First-principles data

We ran r2SCAN+D3(BJ)-ATM on lanthanum aluminum oxide (La4Al2O) in I4/mmm and found that its electronic density of states near the Fermi level (within about 0.2 eV) is 0.697 states/eV per atom.